Computed values

According to PBEsol+DMFT, ZrTiPt₂Si₂ (P4̄m2) (ε_biax = -4.5% in the (001) plane) has a largest lasting moment of a d shell in the paramagnet of 0.000 μB and a largest instantaneous moment of a d shell of 1.567 μB.
According to PBEsol+DMFT, ZrNbC (P-62m) has a largest lasting moment of a d shell in the paramagnet of 0.144 μB, a largest instantaneous moment of a d shell of 1.712 μB and a mass enhancement of the quasiparticles of 1.093.
At the PBEsol+DMFT level, zircon lutetium orthovanadate (-1.2% axial strain in the [001] direction) shows a largest lasting moment of a d shell in the paramagnet of 0.022 μB and a largest instantaneous moment of a d shell of 1.478 μB.
At the PBEsol+DMFT level, NiAs-type niobium monosulfide shows a largest lasting moment of a d shell in the paramagnet of 0.111 μB, a largest instantaneous moment of a d shell of 1.693 μB and a mass enhancement of the quasiparticles of 1.124.
According to PBEsol+DMFT, vanadium diselenide (R3m) has a largest lasting moment of a d shell in the paramagnet of 0.587 μB, a largest instantaneous moment of a d shell of 1.873 μB and a mass enhancement of the quasiparticles of 1.621.
At the PBEsol+DMFT level, Hf₂CrN (P6₃/mmc) (remark: not the ground state) shows a largest lasting moment of a d shell in the paramagnet of 3.605 μB and a largest instantaneous moment of a d shell of 3.853 μB.
According to PBEsol+DMFT, BaMnGe (P4/nmm) has a largest lasting moment of a d shell in the paramagnet of 3.549 μB and a largest instantaneous moment of a d shell of 3.695 μB.
According to PBEsol+DMFT, TaNb (Cmme) has a largest lasting moment of a d shell in the paramagnet of 0.145 μB, a largest instantaneous moment of a d shell of 1.742 μB and a mass enhancement of the quasiparticles of 1.064.